First-principles data

When CdSiMoO6 [P312] (+2.4% uniaxial strain along [1-100]) is calculated with BLYP, the computed smallest direct gap is 1.913 eV. We ran HSE06 on WVO4 [Cmmm] (spins alternating (110) planes) and found that its computed band gap is 0.00 eV. We ran PBEsol on Ge2 Ni3 Ru1 Si2 [Pm] (-3% (001) biaxial strain, out-of-plane dimension fixed) and found that its density of states within about 0.2 eV of the Fermi level is 0.223 states/eV per atom, its energy relative to the unstrained cell is 33.37 meV/atom and its mean in-plane stress, positive in tension is -14.80 GPa. When As7 Ga4 In3 [R3m] is calculated with SCAN (remark: doubtful: it includes the strain energy of another functional's geometry), the energy of formation is -0.31 eV/atom. We ran PBEsol on Pb2O3 [Cmcm] (-1% uniaxial strain along [100]) and found that its computed smallest direct gap is 1.130 eV. When Al1 Ga3 P2 Sb2 [Pmm2] is calculated with PBEsol, the energy of formation is -0.21 eV/atom. We ran rev-vdW-DF2 on Mo2 Se1 Te3 [P-6m2] ((0001) plane strained biaxially by +1%) and found that its volume is 24.4 Å³/atom. We ran PBE on Ta3Co3C [Fd-3m] and found that its energy of formation is -0.35 eV/atom. We ran SevenNet-0 (machine-learned potential) on Ti3Al3C5 [P63/mmc] and found that its volume is 10.8 Å³/atom. We ran PBEsol on cubic perovskite RbCdF3 ([001], [110] shear strain component = +0.75%) (remark: without LO-TO splitting) and found that its top optical phonon is 419 cm-1. We ran PET-OMat-S (machine-learned potential) on N2 Nb1 Zr1 [P4/mmm] and found that its volume is 11.6 Å³/atom. We ran PET-OMat-S (machine-learned potential) on Si8 Ta3 Zr5 [Pmm2] and found that its energy of formation is -0.42 eV/atom.